HfTaW2Si2 in Fmm2, no. 42 was studied in r²SCAN+SOC (remark: doubtful: it includes the strain energy of another functional's geometry), where its ΔE_f equals -0.38 eV per atom.
Within PET-MAD-S 1.6 (machine-learned potential), the (100) facet of Ti2Pd2In in P4/mbm, no. 127 (film 14.7 angstroms in thickness) is found to have a surface energy γ of 1.79 J m-2.
Within M06-2X, Tl incorporated on the Cd sublattice (TlCd) in Mg3CdS4 in P-43m, no. 215 (1/8 substitution) is found to have a computed energy gap between occupied and unoccupied states of 3.136 eV, a net spin magnetic moment per cell of 1 Bohr magnetons and a highest spin moment of any atom of 0.273 Bohr magnetons.
Within N12, ZrNi6Pt2 in Immm, no. 71 (remark: doubtful: it includes the strain energy of another functional's geometry) is found to have a ΔE_f of -0.30 eV per atom.